Computed values

Compound & Space group & Case & Functional & DOS within ~0.4 eV of EF [states/eV per atom] \\
\hline
ScRuPtSn & I-4m2, tetragonal & Ge dopant on a Sn site, substituted fraction x = 1/8 & DFT-HSE06 & 0.206 \\
MoAl4 & P1, triclinic & Cd dopant on an Al site (site 2 of 7), substituted fraction x = 1/24 & r2SCAN+SOC & 0.377 \\
Ti3TaNb3C7 & R3m & - & DFT-PBEsol & 0.302 \\
In3Ga3P2Sb4 & Cm & Al substituting for In (site 3 of 3), 1 in 9 & BEEF-vdW & 0.108 \\